Simulation summary

clean molybdenum (110) surface, reaction Hf(NEtMe)4 → C12H31HfN4* + H* (by C-H scission; Hf(NEtMe)4 = tetrakis(ethylmethylamido)hafnium), 1.12 nm² of surface per supercell by rev-vdW-DF2//r2SCAN+rVV10 (remark: not checked against measurements) → reaction energy (from the separated reactants to the adsorbed products) -3.65 eV
restructured bare (010) surface of β-Ga2O3 following adsorption of 2.9 molecules of HBr per square nanometer, periodic surface cell, 1.37 nm² in area by r2SCAN+rVV10 (remark: from a provisional projection) → mean Br-Ga ICOHP (added Br bonded to 1 Ga) -6.70 eV, mean Br-Ga bond order ICOBI (added Br bonded to 1 Ga) 0.95